- pristine Al(111) after an uptake of 7.3 O atoms nm⁻², recoil ejection of Al from the surface, kick along the outward normal to Al, 8 Al-Al and 2 Al-O bonds to the surface, 0.70 Å below the highest atom, 0.83 nm² cell at 0 K, one trajectory at 7.078 eV recoil: r2SCAN molecular dynamics max. Al restoring force 2.25 eV/Å, height of the Al atom above its initial position when the force peaks 2.23 angstrom, zenith angle of the direction of travel as the ejected Al clears the surface 28 deg, surface-parallel component of the Al kinetic energy at escape 0.12 eV, lattice kinetic energy as the departing Al atom clears the slab 0.63 eV, maximum displacement magnitude among slab atoms when the Al recoil has just cleared the surface 1.03 angstrom